Calculations on Ti_Zr in ZrCu2Ga (space group No. 194) (1 in 8) with r²SCAN+SOC yield a N(E) within ~0.4 eV of E_F of 0.414 states/eV per atom.